First-principles data

| compound | case | method | remark | result |
|---|---|---|---|---|
| gas-phase reaction GeEt2 → GeHEt + C2H4 | - | CCSD(T)//PBE0-D3(BJ) | not checked against measurements; the saddle lies below the separated products | enthalpy of activation at 298 K (one step) 67.6 kJ/mol |
| gas-phase reaction AlH2(NiPr2) → AlH + HNiPr2 | - | ωB97M(2)//PBE0-D3(BJ) | not checked against measurements; the program warned about an electronic state | enthalpy of activation at 298 K (one step) 277.0 kJ/mol |
| gas-phase silylation reaction SiH3N(CH3)2 + SiH2Cl2 → SiH3SiHCl2 + HN(CH3)2 | - | PBE0-D3(BJ)//ωB97X-D3(BJ) | not checked against measurements | activation enthalpy at 298 K relative to the separated reactants on the singlet surface 120.5 kJ/mol |
| gas-phase protolysis IrCp(CO)2 + CH3OH → Ir(CH3O)(CO)2 + CpH | - | PBE0-D3(BJ)//ωB97X-D3(BJ) | the same calculation in ωB97M-V missed its lab check on activation energies; the saddle lies below the separated products | activation enthalpy at 298 K relative to the separated reactants on the singlet surface 85.2 kJ/mol |
| gas-phase reaction TiCp(OMe)3 + NH3 → Ti(NH2)(OMe)3 + CpH | - | r2SCAN-D4//PBE0-D3(BJ) | not checked against measurements; the barrier from the reactants' complex may be much higher | apparent enthalpy barrier of the single step at 298 K, relative to infinitely separated reactants 101.6 kJ/mol |
| gas-phase reaction Mo((CH3)3CN)2(N(CH3)2)2 → Mo((CH3)3CN)2(CH3NCH2) + HN(CH3)2 | - | rev-vdW-DF2//PBE0-D3(BJ) | the same calculation in ωB97M-V missed its lab check on main-group barriers; the saddle lies below the separated products | activation enthalpy at 298 K (one step) 151.1 kJ/mol |
| gas-phase addition of HI to MoO2Cl2 to form MoO(OH)Cl2I | - | PBE0-D3(BJ)//ωB97X-D3(BJ) | not checked against measurements | activation enthalpy at 298 K relative to the separated reactants on the singlet surface 49.1 kJ/mol |
| gas-phase reaction Mg(OiPr)2 + NH3 → Mg(NH2)(OiPr) + iPrOH | - | PBE0-D3(BJ) | not checked against measurements; the saddle lies below the separated products; the reactants first form a complex; the barrier from the reactants' complex may be much higher | apparent enthalpy barrier of the single step at 298 K, relative to infinitely separated reactants -46.1 kJ/mol; entropy of the transition state relative to the separated reactants at 298 K and 1 bar, single step -155 J/(mol K) |
| the gas-phase reaction Zr(CH3O)(MeCp)2(CH3) → Zr(cyclo[C(CH2)CHCHCHCH])(MeCp)(CH3) + CH3OH | - | r2SCAN-D4//PBE0-D3(BJ) | the same calculation in ωB97M-V missed its lab check on main-group barriers; the saddle lies below the separated products | activation enthalpy at 298 K (one step) 174.5 kJ/mol |
| gas-phase oxidative addition IrCp(CO) + CH4 → IrH(CH3)Cp(CO) | - | ωB97M-V//ωB97X-D3(BJ) | this method missed its lab check on activation energies; strong spin-orbit coupling is left out | ΔH‡ (298 K, triplet path, vs. separated reactants) 141.9 kJ/mol |
| the gas-phase reaction TiCp2(OtBu)2 → TiCp2(OH)(OtBu) + Me2C=CH2 | - | r2SCAN-D4//PBE0-D3(BJ) | not checked against measurements | enthalpy of activation at 298 K (one step) 209.4 kJ/mol |
| abstraction TaF5(g) + SiH3(g) → TaF4(g) + SiH3F(g) | - | r2SCAN-D4//ωB97X-D3(BJ) | the same calculation in ωB97M-V missed its lab check on activation energies; strong spin-orbit coupling is left out | activation enthalpy ΔH‡ at 298 K for the doublet pathway from isolated reactants 2.8 kJ/mol |
| gas-phase reaction Al(OtBu)3 + H2S → Al(OtBu)2(SH) + tBuOH | - | CCSD(T)//PBE0-D3(BJ) | not checked against measurements; the saddle lies below the separated products; the reactants first form a complex; the barrier from the reactants' complex may be much higher | apparent enthalpy barrier of the single step at 298 K, relative to infinitely separated reactants -21.0 kJ/mol |
| gas-phase reaction Zr(OMe)3(OiPr) → Zr(OH)(OMe)3 + propene | - | CCSD(T)//PBE0-D3(BJ) | not checked against measurements | enthalpy of activation at 298 K (one step) 271.8 kJ/mol |
| gas-phase reaction Al(CH3CH(CH3)O)Cl2 → Al(CH3)Cl2 + CH3CHO | - | RPBE//PBE0-D3(BJ) | the same calculation in ωB97M-V missed its lab check on main-group barriers | activation enthalpy at 298 K (one step) 121.7 kJ/mol |
| gas-phase reaction Ge2H6 + NH3 → GeH3(NH2) + GeH4 | - | r2SCAN-D4//PBE0-D3(BJ) | not checked against measurements; the barrier from the reactants' complex may be much higher | apparent enthalpy barrier of the single step at 298 K, relative to infinitely separated reactants 171.8 kJ/mol |
| homogeneous gas reaction in which CoCl2 oxidatively adds HCl to afford CoHCl3 | - | ωB97M-V//ωB97X-D3(BJ) | this method missed its lab check on activation energies; the saddle lies below the product; spin-contaminated | activation enthalpy ΔH‡ at 298 K for the doublet pathway from isolated reactants 229.8 kJ/mol |
| reaction of SiHCl3 with N2H4 to form SiHCl2NHNH2 and HCl in the gas phase | - | ωB97M-V//ωB97X-D3(BJ) | this method missed its lab check on activation energies | activation enthalpy at 298 K relative to the separated reactants on the singlet surface 36.2 kJ/mol |
| SiHCl3 + AlH(CH3)2 → SiH2Cl2 + Al(CH3)2Cl (gas-phase ligand exchange) | - | CCSD(T)//ωB97X-D3(BJ) | not checked against measurements | activation enthalpy at 298 K relative to the separated reactants on the singlet surface 2.5 kJ/mol |
| the gas-phase ligand exchange Pt(MeCp)(CH3)3 + BH3 → PtH(MeCp)(CH3)2 + BH2CH3 | - | ωB97M-V//ωB97X-D3(BJ) | not checked against measurements | activation enthalpy at 298 K relative to the separated reactants on the singlet surface 63.1 kJ/mol |
| the gas-phase reaction Co(iPr-amd)2 → Co(iPr-amd)(CH3) + CH3CH(CH3)NC(CH3)NCHCH3 | iPr-amd: N,N'-diisopropylacetamidinate | optB88-vdW//PBE0-D3(BJ) | the same calculation in ωB97M-V missed its lab check on main-group barriers; the saddle lies below the separated products | activation enthalpy at 298 K (one step) 182.5 kJ/mol |
| gas-phase reaction NbHCl4 → NbCl3 + HCl | - | ωB97M-V | not checked against measurements; spin-contaminated; the products need a change of spin | enthalpy of activation at 298 K (one step) 160.7 kJ/mol; single-step barrier height in Gibbs free energy at 298 K and 1 bar 153 kJ/mol; single-step barrier height in Gibbs free energy at 500 K and 1 bar 150 kJ/mol; single-step barrier height in Gibbs free energy at 700 K and 1 bar 148 kJ/mol; entropy of activation at 298 K and 1 bar (one step) 24 J/(mol K) |
| gas-phase reaction CH3NC(CH3)NCH2 → CH3NCCH2 + CH2NH | - | ωB97M-V//PBE0-D3(BJ) | this method missed its lab check on main-group barriers | activation enthalpy at 298 K (one step) 311.4 kJ/mol |
| gas-phase reaction AlH2(CH3O) → AlH3 + HCHO | - | r2SCAN+rVV10//PBE0-D3(BJ) | the same calculation in ωB97M-V missed its lab check on main-group barriers; the saddle lies below the separated products | activation enthalpy at 298 K (one step) 176.9 kJ/mol |